Crystal & System & Method & Remark & Result \\
\hline
thermal ALD of W on W(110) from WF6, then CH3CH2OH & doses: 10 Pa for 2 s then 100 Pa for 10 s, with 5 s purges & a mean-field microkinetic model on r²SCAN+rVV10//rev-vdW-DF2 (worse than guessing on published processes) & this model missed its lab check; no growth of W, with solid C favoured; that may be false, as this functional puts deposition too far uphill & net areal density of W atoms added per cycle at 300 °C 0.00 atoms/nm² \\
the reaction (CH3)2NNH2* → N(CH3)2* + NH2* on Ru(0001) precovered with 1.9 (Cp) per nm² & 1.59 nm² cell & rev-vdW-DF2 & this method missed its lab check on clean surfaces' barriers; the clean surface's cell may differ in width & ΔΔE_TS (covered − clean, each vs. gas phase) 0.56 eV \\